Calculated properties

| Formula | Symmetry | Theory | C13 [GPa] | C33 [GPa] | C44 [GPa] | Poisson's ratio (Hill) | vL (polycrystal) [km s⁻¹] | Transverse elastic wave velocity in the polycrystal [km s⁻¹] |
|---|---|---|---|---|---|---|---|---|
| ScAlP2 | P3m1 | DFT (PBE) | 54.78 | 104.2 | 11.08 | 0.382 | 6.263 | 2.736 |